Computed values

1. antipolar Pbca phase of HfO$_{2}$ with Al and W substituted on 12.5% and 6.25% of the cation sites, respectively, zero stress, one Hf$_{26}$Al$_{4}$W$_{2}$O$_{64}$ special quasirandom structure (SQS): HSE06 on r2SCAN+rVV10 geometries (remark: not checked against measurements) highest occupied level relative to that of the polar Pca2_1 phase, aligned at the anions 0.05 eV, CBM relative to the polar Pca21 phase's CBM, anion-aligned 0.02 eV
2. P21/c monoclinic phase of Hf$_{0.5}$Zr$_{0.5}$O$_{2}$ with Sc dopants on 9.38% of cation sites and P co-dopants on 9.38%, zero stress, one Hf$_{13}$Zr$_{13}$Sc$_{3}$P$_{3}$O$_{64}$ special quasirandom structure (SQS): HSE06 on r2SCAN+rVV10 geometries (remark: not checked against measurements) highest occupied level relative to that of the polar Pca2_1 phase, aligned at the anions 0.07 eV, CBM relative to the polar Pca21 phase's CBM, anion-aligned -0.22 eV
3. tetragonal (P42/nmc) ZrO2 with Mg on 6.25% of the cation sites and Ta on 12.5% of the cation sites, stress-free, one quasi-random Zr26Ta4Mg2O64 cell: HSE06 on r2SCAN+rVV10 geometries (remark: not checked against measurements) highest occupied level relative to that of the polar Pca2_1 phase, aligned at the anions -0.20 eV, CBM relative to the polar Pca21 phase's CBM, anion-aligned -0.05 eV
4. Mg-doped Pbcn Hf$_{0.75}$Zr$_{0.25}$O$_{2}$ (3.12 cat.% Mg) with compensating O vacancies on 1.56% of O sites, zero stress, one Hf$_{23}$Zr$_{8}$MgO$_{63}$ special quasirandom structure (SQS): HSE06 on r2SCAN+rVV10 geometries (remark: not checked against measurements) highest occupied level relative to that of the polar Pca2_1 phase, aligned at the anions -0.33 eV, CBM relative to the polar Pca21 phase's CBM, anion-aligned -0.03 eV
5. antipolar Pbca phase of ZrO$_{2}$ with Mg and Mo substituted on 3.12% and 3.12% of the cation sites, respectively, zero stress, one Zr$_{30}$MgMoO$_{64}$ special quasirandom structure (SQS): HSE06 on r2SCAN+rVV10 geometries (remark: not checked against measurements) highest occupied level relative to that of the polar Pca2_1 phase, aligned at the anions -0.15 eV, CBM relative to the polar Pca21 phase's CBM, anion-aligned -0.03 eV
6. P21/c monoclinic phase of Hf$_{0.5}$Zr$_{0.5}$O$_{2}$ with Ge dopants on 3.12% of cation sites and Ce co-dopants on 3.12%, zero stress, one Hf$_{15}$Zr$_{15}$GeCeO$_{64}$ special quasirandom structure (SQS): HSE06 on r2SCAN+rVV10 geometries (remark: not checked against measurements) highest occupied level relative to that of the polar Pca2_1 phase, aligned at the anions 0.04 eV, CBM relative to the polar Pca21 phase's CBM, anion-aligned 0.15 eV
7. tetragonal (P42/nmc) HfO$_{2}$ doped with Mg on 3.12% of the cation sites, with compensating vacancies on 1.56% and uncompensated vacancies on 1.56% of the O sites, zero stress, one Hf$_{31}$MgO$_{62}$ special quasirandom structure (SQS): HSE06 on r2SCAN+rVV10 geometries (remark: not checked against measurements; the tetragonal cell is distorted, and is tetragonal only on average) highest occupied level relative to that of the polar Pca2_1 phase, aligned at the anions 0.54 eV, CBM relative to the polar Pca21 phase's CBM, anion-aligned 0.30 eV
8. P21/c monoclinic phase of HfO$_{2}$ with Sc dopants on 12.5% of cation sites and W co-dopants on 6.25%, zero stress, one Hf$_{26}$Sc$_{4}$W$_{2}$O$_{64}$ special quasirandom structure (SQS): HSE06 on r2SCAN+rVV10 geometries (remark: not checked against measurements) highest occupied level relative to that of the polar Pca2_1 phase, aligned at the anions 0.05 eV, CBM relative to the polar Pca21 phase's CBM, anion-aligned 0.10 eV
9. C-doped monoclinic HfO$_{2}$ (P21/c) with C on 1.56% of anion sites and charge-compensating vacancies on 1.56% of O sites, Hf$_{32}$CO$_{62}$ cell at its equilibrium lattice parameters: HSE06 on r2SCAN+rVV10 geometries (remark: not checked against measurements) highest occupied level relative to that of the polar Pca2_1 phase, aligned at the anions -0.03 eV, CBM relative to the polar Pca21 phase's CBM, anion-aligned -0.15 eV
10. S-doped monoclinic HfO$_{2}$ (P21/c) with S on 3.12% of anion sites, Hf$_{32}$O$_{62}$S$_{2}$ cell at its equilibrium lattice parameters: HSE06 on r2SCAN+rVV10 geometries (remark: not checked against measurements) highest occupied level relative to that of the polar Pca2_1 phase, aligned at the anions -0.05 eV, CBM relative to the polar Pca21 phase's CBM, anion-aligned -0.10 eV
11. tetragonal (P42/nmc) Hf0.5Zr0.5O2 with La on 6.25% of the cation sites, compensating vacancies on 1.56% of the O sites and uncompensated vacancies on 3.12% of the O sites, stress-free, one quasi-random Hf15Zr15La2O61 cell: HSE06 on r2SCAN+rVV10 geometries (remark: not checked against measurements; the tetragonal cell is distorted, and is tetragonal only on average) highest occupied level relative to that of the polar Pca2_1 phase, aligned at the anions -0.45 eV, CBM relative to the polar Pca21 phase's CBM, anion-aligned 0.50 eV
12. P21/c monoclinic phase of HfO$_{2}$ with Y dopants on 6.25% of cation sites and V co-dopants on 6.25%, zero stress, one Hf$_{28}$Y$_{2}$V$_{2}$O$_{64}$ special quasirandom structure (SQS): HSE06 on r2SCAN+rVV10 geometries (remark: not checked against measurements) highest occupied level relative to that of the polar Pca2_1 phase, aligned at the anions 0.04 eV, CBM relative to the polar Pca21 phase's CBM, anion-aligned 0.11 eV
13. monoclinic (P21/c) HfO2 with Ba on 3.12% of the cation sites and Ta on 6.25% of the cation sites, stress-free, one quasi-random Hf29Ta2BaO64 cell: HSE06 on r2SCAN+rVV10 geometries (remark: not checked against measurements) highest occupied level relative to that of the polar Pca2_1 phase, aligned at the anions 0.04 eV, CBM relative to the polar Pca21 phase's CBM, anion-aligned 0.03 eV
14. antipolar Pbca phase of HfO$_{2}$ with Sc and Mo substituted on 12.5% and 6.25% of the cation sites, respectively, zero stress, one Hf$_{26}$Sc$_{4}$Mo$_{2}$O$_{64}$ special quasirandom structure (SQS): HSE06 on r2SCAN+rVV10 geometries (remark: not checked against measurements) highest occupied level relative to that of the polar Pca2_1 phase, aligned at the anions -0.10 eV, CBM relative to the polar Pca21 phase's CBM, anion-aligned -0.10 eV